First-principles data

Q: What does DFT (r2SCAN) give for Y2Mn2B2C [C2/m, monoclinic]?
A: The 4d orbital population per Y atom (occupied states) is 2.0, the 3d orbital population per Mn atom (occupied states) is 5.7, the occupied Mn 3d band centre relative to E_F is -2.62 eV, the 2p orbital population per B atom (occupied states) is 2.6, the occupied B 2p band centre relative to E_F is -2.58 eV and the 2p orbital population per C atom (occupied states) is 3.3.

Task: estimate the r2SCAN+rVV10 result for H6Si2O [P2_12_12_1, orthorhombic].
Answer: 1s orbital population per H atom (occupied states) 1.1, occupied H 1s band centre relative to the VBM -2.21 eV, 3p orbital population per Si atom (occupied states) 2.0, occupied Si 3p band centre relative to the VBM -2.31 eV, 2p orbital population per O atom (occupied states) 5.2 and occupied O 2p band centre relative to the VBM -3.02 eV

Q: What does DFT (r2SCAN) give for CeCuGe [P6_3/mmc, hexagonal]?
A: The 4s orbital population per Ge atom (occupied states) is 1.4, the occupied Ge 4s band centre relative to E_F is -8.60 eV, the 4p orbital population per Ge atom (occupied states) is 3.3 and the occupied Ge 4p band centre relative to E_F is -2.24 eV.

Task: estimate the r2SCAN+rVV10 result for BaAgAuSe2 [Cmme, orthorhombic].
Answer: 4d orbital population per Ag atom (occupied states) 9.9, occupied Ag 4d band centre relative to the VBM -4.07 eV, 5p orbital population per Ba atom (occupied states) 6.0, occupied Ba 5p band centre relative to the VBM -13.65 eV, 5d orbital population per Au atom (occupied states) 9.6 and occupied Au 5d band centre relative to the VBM -4.02 eV